Crystal	Space group	System	Theory	Defect formation enthalpy ΔHf [eV]
Hg3ZnSe2Te2	Pm	neutral Hg-site vacancy (site 1 of 3), 32-atom host supercell, chemical potentials taken from the elemental phases	hybrid DFT (HSE06)	1.50